Calculated properties

At the HSE level, N3Sr2Ta(001) in C2/c, #15 (12.5 Å thin film) shows a computed direct band gap of 2.727 eV.
At the rVV10 level, a freestanding sheet of I4MoOTl in C2, #5 (3-layer) (remark: not the ground state) shows a maximum site-projected spin moment of 0.477 μ_B.
According to HLE16, the (11-20) surface of MnPbTeO6 in P312 (10.2 Å film) (remark: not the ground state) has a valence band maximum below the vacuum level of 8.17 eV.
At the HSE level, MgAl2Te4 in C2 shows a reciprocal of the direction-averaged inverse hole effective mass of 0.407 m0.
According to GGA-PBEsol, Au6Cu3Ga2(100) in P-1, #2 (9.1 Å thin film) has a work function φ of 4.82 eV.
According to HSE, HfZr2TiMo2O12 in P1 (remark: doubtful: it includes the strain energy of another functional's geometry) has a mixing energy relative to ZrTiMoO6 and HfZrMoO6 in the Cm structure of -1.474 meV atom⁻¹.
According to SOGGA, O3RuTi(001) in P21/m, #11 (13.4 Å thin film) has an electron affinity (EA) of 4.66 eV.
According to HSE, Sb at the Ge position in GeH2K3NO3 in P-1, #2 (on 1 of 4 sublattice sites) has a computed largest eigenvalue gap in the neighborhood of the Fermi level of 1.924 eV, a computed energy gap between occupied and unoccupied states of 1.697 eV, a net magnetic moment of the simulation cell (spin only) of 1 μ_B and a maximum site-projected spin moment of 0.221 μ_B.
At the HISS level, the (100) surface of Bi2S2Se in Immm (12.2 Å film) shows an electron affinity (EA) of 3.71 eV.
According to r²SCAN, a sheet of ZrV2Te6 in C2/m (1 layer) (remark: doubtful: the cells may differ in a second way, such as a distortion that only some of them made, so their differences needn't come from the stated change) has a density of states N(E) averaged over approximately E_F ± 0.2 eV of 0.466 states/eV per atom, a spin polarization near the Fermi level of 56.73 % and a maximum site-projected spin moment of 1.782 μ_B.
At the GGA-PBEsol level, Pt4Rh3Ru2 in C2/m, #12 shows a density of states N(E) averaged over approximately E_F ± 0.2 eV of 1.223 states/eV per atom.
According to r²SCAN, AsPtSb(001) in P21/c, #14 (6.3 Å thin film) has a mean nearest-neighbor separation of 2.518 Å, a film thickness t from the outermost nuclear positions of 4.510 Å and a separation of the closest pair of atoms of 2.447 Å.
At the MS0 level, AuLiS2 in C2/m, #12 shows a mean atomic volume of 19.3 Å³/atom.
At the HSE level, a neutral vanadium monovacancy in α-BiO5PbV (32 atoms/cell) shows an average displacement of first-nearest-neighbor atoms away from the defect site of 0.533 Å and a largest atomic shift in the host crystal of 1.129 Å.
According to r²SCAN, Be substituting for Pt in Pt in I4/mmm (1 in 36) has a length of lattice vector a of 2.771 Å, a lattice constant c of 3.948 Å, an average nearest-neighbor distance at the 12-coordinate dopant site of 2.718 Å and a relative change in volume per atom of -0.928 %.
According to HSE, Cl2H2MoO3 in Pmn21, #31 has a computed largest eigenvalue gap in the neighborhood of the Fermi level of 3.390 eV and a computed energy gap between occupied and unoccupied states of 3.390 eV.